Calculated properties

When ordered Sc0.6In0.2Ga0.2N (Cm, No. 8) (biaxial ε∥ = +1.2%, (001) plane) is calculated with DFT-PBEsol, the longest distance from Sc to its first shell of neighbours is 2.289 Å and the strain normal to the (001) plane is -0.935 %.

When ordered Si0.5Ge0.5 (P21, No. 4) is calculated with DFT-r2SCAN, the transverse speed of sound in a polycrystal is 3.814 km/s and the elastic Debye temperature is 464.4 K.

When hexagonal La2O3 is calculated with PW91, the calculated smallest direct gap is 3.965 eV. When La2O3 (C-form, Ia-3) is measured, the optical gap is 5.6 eV (film, onset of strong absorption, UV absorption edge).

When AgNiPI (R3m) is calculated with DFT-PBEsol, the formation energy is 0.05 eV per atom.

We ran vdW-DF2 on As3GaIn2 (Imm2, No. 44) ([001], [100] shear strain component = +6.75%) (remark: without LO-TO splitting) and found that its highest zone-center phonon is 215 cm⁻¹.

When ordered MoS1.5Se0.5 (P3m1, No. 156) ([11-20], [0001] shear strain component = +2.4%) is calculated with GFN1-xTB (tight binding) (remark: doubtful: it relaxed to a cell whose proportions differ from the given one's by over 8%), the electron effective mass is 0.81 electron masses.

We ran DFT-PBE on C2N4Ta5V (Cm, No. 8) and found that its volume is 11.5 Å³ per atom.

We ran MACE-MPA-0 (machine-learned potential) on TaAl2 (P6222) (at 8 GPa) and found that its volume is 15.8 Å³ per atom.

When In2GeSnO7 (Cm) is calculated with DFT-PBE (remark: doubtful: it includes the strain energy of another functional's geometry), the formation energy is -1.42 eV per atom.

When FeO7Rb2V2 (P-421m, No. 113) is calculated with PBE+U, the lattice constant a is 8.830 Å and the lattice constant c is 5.913 Å.

When LiTa2O5 (Pmmn) (on the lattice of LiV2O5) is calculated with r2SCAN+rVV10, the density of states within about 0.4 eV of the Fermi level is 0.186 states/eV per atom.

We ran DFT-PBEsol on HfN5Nb2Zr2 (Immm, No. 71) (biaxial ε∥ = +3%, (001) plane) and found that its volume is 11.6 Å³ per atom.

When Al2SeS (R3m) (at 1.5 GPa) is calculated with r2SCAN+rVV10, the volume is 22.3 Å³ per atom.

We ran DFT-PBEsol on C2NbSi (P3m1, No. 156) (P3m1-ordered, unlike-pair fraction 25%) and found that its volume is 12.1 Å³ per atom.

We ran DFT-PBE on an atomically thin sheet of OSn (ε_biax = -0.5% in plane) and found that its electron affinity is 2.79 eV.

We ran DFT-PBE on C2SiW (P63mc, No. 186) (-4.5% axial strain in the [0001] direction) and found that its lattice constant a is 3.145 Å, its lattice constant c is 10.78 Å, its density is 8.489 g/cm³, its mean distance to the nearest neighbour is 1.925 Å, its shortest distance from Si to its first shell of neighbours is 1.885 Å and its longest distance from Si to its first shell of neighbours is 1.901 Å.

We ran LAK on GeMg3P6Si2 (P31m, No. 157) (remark: doubtful: it includes the strain energy of another functional's geometry) and found that its formation energy is -0.30 eV per atom.

We ran DFT-PBEsol on AlSc4N5 (I4/m) (+1.5% uniaxial strain along [001]) and found that its mean transverse strain is -0.312 %.

We ran rSCAN on SSe2V2 (P-3m1, No. 164) (1 GPa) (remark: doubtful) and found that its density of states within about 0.2 eV of the Fermi level is 0.525 states/eV per atom and its spin polarisation near the Fermi level is 100 %.

We ran WC on ordered FeS0.5Se0.5 (C222, No. 21) and found that its density of states within about 0.4 eV of the Fermi level is 1.221 states/eV per atom and its largest spin moment on one atom is 2.560 μB.

When MoVS2Se2 (P3m1) (+1.2% biaxial strain in the (0001) plane) is calculated with PBE+D3(BJ) (remark: doubtful: the average over energy may be far from the value at the Fermi level itself, and can even change the other way), the density of states within about 0.2 eV of the Fermi level is 0.298 states/eV per atom and the spin polarisation near the Fermi level is -45.74 %.

We ran DFT-PBE on antiperovskite CCo3Mg and found that its density of states within about 0.2 eV of the Fermi level is 0.664 states/eV per atom, its spin polarisation near the Fermi level is -54.38 % and its largest spin moment on one atom is 0.383 μB.

When trigonal Te (P3121, No. 152) (biaxial ε∥ = +0.75%, (0001) plane) is calculated with SevenNet-l3i5+D3(BJ) (machine-learned potential), the energy relative to the unstrained cell is 0.227 meV/atom and the mean in-plane stress, positive in tension is 0.148 GPa.

We ran DFT-r2SCAN on an atomically thin sheet of ReSSe (remark: doubtful) and found that its work function is 4.30 eV.